Computed values

HSE06 gives an O vacancy near the interface of HfO2/SiO2 on Si(001) (model 2) (3.1 Å deep in a-HfO₂, measured from interface 3, the 2nd SiO₂/HfO₂ interface, 3-fold Hf-coordinated site) (remark: one site in one model; shallow levels aren't counted; a nearby site is lower; a lower state of another sort isn't counted; includes a wider rearrangement of the stack; a lower structure may be missing) a preferred charge state for a Fermi level at the Si valence-band edge of 2 e and a stable charge state at the Si CBM of 0.00 e.